Task: estimate the r²SCAN result for an isolated sheet of NbSe<sub>2</sub> (niobium diselenide).
Answer: work function Φ 5.65 eV

Q: What does PET-OMat-S+D3(BJ) (machine-learned potential) give for an isolated sheet of VPO<sub>3</sub> (double layer, interlayer rotation 180°, O–O eclipsed across the interface)?
A: The interlayer binding energy of the bilayer is 0.261 J/m².

Task: estimate the PBEsol result for indium aluminum gallium nitride (InAlGaN<sub>3</sub>) (No. 25) (m/n superlattice, m = 2, n = 2).
Answer: electron effective mass 0.14 mₑ

Q: What does LDA give for an isolated sheet of NiClBr (double layer, interlayer rotation 180°, Cl–Cl eclipsed across the interface) (remark: doubtful)?
A: The ionization energy is 5.31 eV.